{"compound": "C7H10ClN3O3S", "space_group": "P-1", "method": "r2SCAN+rVV10 shifted to the HSE06 gap", "RI at 589 nm (vibration direction 15° from a)": 1.59, "589 nm refractive index for polarization 14° off the c-axis": 1.74, "index of refraction at 589 nm along a principal axis tilted 17° from b": 1.85}
{"compound": "cubic Y4N3", "space_group": "Pm-3m, #221", "method": "r2SCAN meta-GGA", "electron count per formula unit in the interstitial region": 0.54}